| crystal | system | functional | remark | result |
|---|---|---|---|---|
| single H atom bound to the Al/Rh-terminated RhAl(110) slab already bearing 8.9 O adatoms per nm² | 1.01 nm² cell | rev-vdW-DF2 | the surface itself rearranges; may include a further rebuilding of the surface | shortest bond from adsorbate H to surface Rh 1.77 Å; shortest bond from adsorbate H to surface Al 1.89 Å |
| atomic H adsorbed on Si-terminated MnP-type RhSi(011) (axes b < a < c) precovered with 8.8 CH3 per nm² | 1.58 nm² cell | rev-vdW-DF2 | the layer has a lower arrangement that the search missed; the search may have missed a lower arrangement of the layer | shortest bond from adsorbate H to surface Rh 1.61 Å |